r²SCAN predicts that Pb substituting for Sn in Pd2CuSn in P4/mmm (1 in 8) has a ΔE_sub of 0.83 eV.